Computed values

Compound & Space group & System & Method & Remark & Result & experiment \\
\hline
NiY & - & slab model of the (001) surface, ca. 11 Å thick, outermost nickel exchanged for silicon & r2SCAN & - & DOS within ~0.2 eV of EF 0.746 states/eV per atom & - \\
pyrite-type silicon diphosphide & Pa3̄, no. 205 & (001)-oriented surface, 5.7 Å thick layer & PBEsol & - & DOS within ~0.2 eV of EF 0.108 states/eV per atom & - \\
NaPd₃ & I4/mmm, no. 139 & (100)-oriented surface, 5.9 Å thick layer & PBEsol & - & DOS within ~0.2 eV of EF 0.868 states/eV per atom & - \\
L10 FeNi & P4/mmm, no. 123 & - & PBEsol & - & DOS within ~0.2 eV of EF 0.604 states/eV per atom; average electron speed at the Fermi level 4.703 10⁵ m/s; maximum spin magnetic moment on a single atom 2.609 Bohr magnetons & Fe0.5Ni0.5 (alloy, Fm-3m): ordered moment 2.6 μB (for Fe, neutron diffraction and magnetometry) \\
Co₂PdSi₆ & P3̄m1, no. 164 & - & optB86b-vdW & - & DOS within ~0.2 eV of EF 0.251 states/eV per atom & - \\
iron(III) niobate & Cmmm, no. 65 & (010)-oriented surface, 6.7 Å thick layer & PBEsol & not the ground state; doubtful & DOS within ~0.2 eV of EF 0.192 states/eV per atom; spin polarization near the Fermi level -24.58 % & - \\
AuCoCuIn & F4̄3m, no. 216 & (110)-oriented surface, 4.3 Å thick layer & AM05 & - & DOS within ~0.2 eV of EF 1.249 states/eV per atom & - \\
PtNiCuAl2 & P3m1 & - & PBEsol & - & DOS within ~0.2 eV of EF 0.441 states/eV per atom & - \\
θ-tantalum nitride & - & (112̄0)-oriented surface, 7.3 Å thick layer & PBEsol & - & DOS within ~0.2 eV of EF 0.536 states/eV per atom & - \\
3R-tantalum disulfide & - & free-standing 2D crystal, layer number N = 1 & LDA & - & DOS within ~0.2 eV of EF 0.752 states/eV per atom & - \\
CoGeNiSi & P2₁, no. 4 & (100)-oriented surface, 13.7 Å thick layer & LDA & - & DOS within ~0.2 eV of EF 0.548 states/eV per atom & - \\
CHfNTi & P4/mmm, no. 123 & - & PBE & - & DOS within ~0.2 eV of EF 0.293 states/eV per atom; average electron speed at the Fermi level 6.701 10⁵ m/s; isotropic shear modulus μ (Hill approximation) 190.2 GPa; Young's modulus (Voigt–Reuss–Hill average) 458.0 GPa; stiffness matrix element C11 525.3 GPa; stiffness matrix element C12 165.4 GPa & - \\
beta-molybdenum monoboride & - & - & r2SCAN & - & DOS within ~0.2 eV of EF 0.413 states/eV per atom; average electron speed at the Fermi level 6.211 10⁵ m/s & - \\
LaIrP & I41md & - & optB88-vdW & - & DOS within ~0.2 eV of EF 0.640 states/eV per atom & - \\
AlCuGa & F4̄3m, no. 216 & (110)-oriented surface, 8.1 Å thick layer & PBE+D4 & doubtful & DOS within ~0.2 eV of EF 0.466 states/eV per atom & - \\
FeMnO₂ & I4₁/amd, no. 141 & (001)-oriented surface, 8.9 Å thick layer & PBE & - & DOS within ~0.2 eV of EF 0.641 states/eV per atom; spin polarization near the Fermi level -46.74 %; maximum spin magnetic moment on a single atom 4.151 Bohr magnetons & - \\
Ag₃Ni₂ & - & slab model of the (100) surface, ca. 8 Å thick, outermost silver exchanged for copper & PBEsol & doubtful & DOS within ~0.2 eV of EF 0.892 states/eV per atom; spin polarization near the Fermi level -17.40 % & - \\
Fe₃Ge & P6₃/mmc, no. 194 & (0001)-oriented surface, 6.1 Å thick layer & LDA & - & DOS within ~0.2 eV of EF 1.151 states/eV per atom; spin polarization near the Fermi level 3.55 %; maximum spin magnetic moment on a single atom 1.852 Bohr magnetons & - \\
As₃Bi₂Br₃Sb₂ & Cm, no. 8 & - & PBE+D3(BJ) & - & DOS within ~0.2 eV of EF 0.264 states/eV per atom & - \\
GeSiSn₂ & - & slab model of the (010) surface, roughly 8 angstroms thick, using the ordered phase's crystallographic axes & WC & doubtful & DOS within ~0.2 eV of EF 0.499 states/eV per atom & - \\
CuIn₄ & Ccce, no. 68 & (110)-oriented surface, 5.4 Å thick layer & LDA & - & DOS within ~0.2 eV of EF 0.533 states/eV per atom & - \\
GePd₂Sn & Pmn2₁, no. 31 & (100)-oriented surface, 5.4 Å thick layer & PBE & doubtful & DOS within ~0.2 eV of EF 0.465 states/eV per atom & - \\
ZrN & P63/mmc & - & LDA (VWN) & - & DOS within ~0.2 eV of EF 0.257 states/eV per atom & - \\
1T-rhodium ditelluride & P3̄m1, no. 164 & - & PBEsol & - & DOS within ~0.2 eV of EF 0.532 states/eV per atom; average electron speed at the Fermi level 6.531 10⁵ m/s & - \\
PtNiSi2 & Pmc21 & (010) surface, 11.5 Å film & LDA & - & DOS within ~0.2 eV of EF 0.490 states/eV per atom & - \\
PtSnTe₄ & C2/m, no. 12 & - & r2SCAN & - & DOS within ~0.2 eV of EF 0.380 states/eV per atom & - \\
Hg₂Mg & I4/mmm, no. 139 & - & LDA & - & DOS within ~0.2 eV of EF 0.286 states/eV per atom; average electron speed at the Fermi level 10.09 10⁵ m/s & - \\
Sc2O3 & - & (0001) film, about 7 Å thick, with Se for the outermost O & rSCAN & - & DOS within ~0.2 eV of EF 0.600 states/eV per atom & - \\
Ni2GeSi & - & (010) film, about 12 Å thick (on the ordered crystal's own axes), with Ti for the outermost Ge & PBE & - & DOS within ~0.2 eV of EF 0.658 states/eV per atom; spin polarization near the Fermi level 5.73 %; maximum spin magnetic moment on a single atom 0.162 Bohr magnetons & - \\
As₄MoNb & C2/m, no. 12 & (100)-oriented surface, 12.6 Å thick layer & r2SCAN+rVV10 & - & DOS within ~0.2 eV of EF 0.424 states/eV per atom & - \\
CaMnSi & P4/nmm & (100) surface, 5.9 Å film & PBE & - & DOS within ~0.2 eV of EF 0.696 states/eV per atom; spin polarization near the Fermi level 1.60 %; maximum spin magnetic moment on a single atom 2.448 Bohr magnetons & - \\
N₃Nb₂Ta & Amm2, no. 38 & (010)-oriented surface, 7.4 Å thick layer & rev-vdW-DF2 & - & DOS within ~0.2 eV of EF 0.548 states/eV per atom & - \\